First-principles data

Ba2CrNpO6 [Fm-3m] / r2SCAN+U / nearest neighbours (Cr–O): 2.02 Å / nearest neighbours (Np–O): 2.13 Å / nearest neighbours (Ba–O): 2.93 Å
triclinic Li4Mn3Fe3Sb2O16 [P1, triclinic] / r2SCAN+U / nearest neighbours (Li–O): 1.81 Å / nearest neighbours (Mn–O): 1.88 Å / nearest neighbours (Fe–O): 1.97 Å / nearest neighbours (Sb–O): 1.97 Å